When restructured clean β-Si₃N₄(0001) after a surface uptake of 0.7 HF nm⁻² (1.50 nm² slab cell) is calculated with r2SCAN+rVV10 (remark: from a provisional projection), the mean ICOHP of the intact N–Si back bonds before modification, for surface N bonded to 1 H of the added atoms is -10.50 eV and the mean ICOHP of remaining nitrogen–silicon back bonds after the modification at surface N attached to 1 added H is -8.39 eV.
We ran r2SCAN+rVV10 on H-terminated 4H-SiC(0001̄) (one H per top C) with 1.0 H per nm² replaced by F (0.98 nm² slab cell) (remark: from a provisional projection; on the hexagonally stacked one of this polytype's two terraces) and found that its mean ICOHP of the intact C–Si back bonds before modification, for surface C bonded to 1 F of the added atoms is -7.27 eV and its mean ICOHP of remaining carbon–silicon back bonds after the modification at surface C attached to 1 added F is -7.16 eV.